Computed values

At the HSE06 level, Ta2NbWO6 [R3, no. 146] (remark: doubtful: the cell and its end members may not have kept one structure) shows an energy of mixing ΔE_mix (reference states: Nb3WO6 and Ta3WO6, both in space group R3) of -6.514 meV per atom.

According to r2SCAN, TaNb2WO6 [R3] (remark: doubtful: the cell and its end members may not have kept one structure) has an energy of mixing ΔE_mix (reference states: Nb3WO6 and Ta3WO6, both in space group R3) of -2.153 meV per atom.